| Crystal | Symmetry | Functional | Result |
|---|---|---|---|
| Rb2TiO3 | Cmcm | r2SCAN meta-GGA | minimum titanium–oxygen bond distance d$_{min}$ 1.77 Å; minimum rubidium–oxygen bond distance d$_{min}$ 2.88 Å |
| DyPt2In | P63/mmc | r2SCAN meta-GGA | DOS(E$_{F}$) 0.53 per eV per atom |
| Y$_{3}$MgC$_{3}$ | Pmma, orthorhombic | r2SCAN+rVV10 | absorption cross section per unit volume of a small sphere in water from 400 to 700 nm 21 μm²/μm³; absorption cross section per unit volume of a small sphere in water from 700 to 1350 nm 11 μm²/μm³ |
| CaSnS2 | P21/c | r2SCAN+SOC | SOC-induced valence-band spin splitting 0.00 meV; valence-band spin-splitting coefficient α 0.00 eV Å; conduction-band spin splitting Δ$_{c}$ 0.00 meV; conduction band spin splitting parameter α$_{c}$ 0.00 eV Å |